We ran LDA on an R-type MoS$_{2}$ homobilayer midway between the AbA BcB and AbA CaC registries (stacking listed bottom to top, anions in uppercase, under an out-of-plane electric field D/ε0, positive pointing up, fixed atomic positions) (remark: not checked against measurements) and found that its energy relative to AbA BcB stacking at -2 V/nm is 20.32 meV per unit cell, its energy relative to AbA BcB stacking at -1 V/nm is 19.95 meV per unit cell, its energy relative to AbA BcB stacking at -0.4 V/nm is 19.72 meV per unit cell, its energy relative to AbA BcB stacking at 0 V/nm is 19.56 meV per unit cell, its energy relative to AbA BcB stacking at 0.4 V/nm is 19.40 meV per unit cell and its energy relative to AbA BcB stacking at 1 V/nm is 19.16 meV per unit cell. When a parallel bilayer of WSe2 midway between AbA BcB and AbA CaC stacking (sites lettered from the bottom, anions in capitals, in an applied vertical field D/ε0, positive upward, atoms held fixed) is calculated with LDA (remark: not checked against measurements), the energy relative to AbA BcB stacking at -2 V/nm is 19.24 meV per unit cell, the energy relative to AbA BcB stacking at -1 V/nm is 18.93 meV per unit cell, the energy relative to AbA BcB stacking at -0.4 V/nm is 18.73 meV per unit cell, the energy relative to AbA BcB stacking at 0 V/nm is 18.60 meV per unit cell, the energy relative to AbA BcB stacking at 0.4 V/nm is 18.46 meV per unit cell and the energy relative to AbA BcB stacking at 1 V/nm is 18.25 meV per unit cell. When a bilayer of MoSSe (S-Mo-Se from the bottom) on MoSSe (Se-Mo-S from the bottom) midway between AbA BcB and AbA CaC stacking (stacking listed bottom to top, anions in uppercase, under an out-of-plane electric field D/ε0, positive pointing up, fixed atomic positions) is calculated with rev-vdW-DF2 (remark: not checked against measurements), the energy relative to AbA BcB stacking at -2 V/nm is 18.47 meV per unit cell, the energy relative to AbA BcB stacking at -1 V/nm is 18.11 meV per unit cell, the energy relative to AbA BcB stacking at -0.4 V/nm is 17.89 meV per unit cell, the energy relative to AbA BcB stacking at 0 V/nm is 17.74 meV per unit cell, the energy relative to AbA BcB stacking at 0.4 V/nm is 17.59 meV per unit cell and the energy relative to AbA BcB stacking at 1 V/nm is 17.36 meV per unit cell. When a parallel bilayer of H-MoTe2 midway between AbA BcB and AbA CaC stacking (sites lettered from the bottom, anions in capitals, in an applied vertical field D/ε0, positive upward, atoms held fixed) is calculated with LDA (remark: not checked against measurements), the energy relative to AbA BcB stacking at -2 V/nm is 27.13 meV per unit cell, the energy relative to AbA BcB stacking at -1 V/nm is 26.78 meV per unit cell, the energy relative to AbA BcB stacking at -0.4 V/nm is 26.56 meV per unit cell, the energy relative to AbA BcB stacking at 0 V/nm is 26.40 meV per unit cell, the energy relative to AbA BcB stacking at 0.4 V/nm is 26.24 meV per unit cell and the energy relative to AbA BcB stacking at 1 V/nm is 25.99 meV per unit cell.